Calculated properties

crystal  system  method  remark  thermodynamic charge transition level ε(+2/+1) referenced to the Al0.25Ga0.75N valence band maximum [eV]
N_3≡P configuration, P substituting for the dangling-bond Si, near the interface of Si3N4 on the polar Al0.25Ga0.75N faces  5.1 Å inside the a-Si3N4 layer, measured from interface 2 with the N-face (000-1) of Al0.25Ga0.75N  TASK  one site in one model; a metastable level in HSE06; the defect moves or rebonds away from this site; a nearby site is lower; a lower state of another sort isn't counted; the same calculation in HSE06 missed its lab check  1.10